Simulation summary

| compound | space group | system | method | remark | result |
|---|---|---|---|---|---|
| PdAl2 | Fm-3m | +2.25% shear strain between [110] and [001] | r2SCAN | without LO-TO splitting | highest Γ-point phonon frequency 281 cm⁻¹ |
| InGa5Sb6 | P3m1 | -3% biaxial strain in the (10-10) plane | r2SCAN | doubtful: differences from other cells or methods may come from unequal k-meshes, smearings or other settings | lowest ω_opt(Γ) (< 0 if imaginary) 24.99 cm⁻¹ |
| Zr2MoMg | P4/mmm | - | PBEsol | - | compression modulus 92 GPa |
| PtCd₃ | P4/mmm | in the unit cell of PtAu₃ | PBEsol | doubtful | average electron speed at the Fermi level 8.830 10⁵ m/s |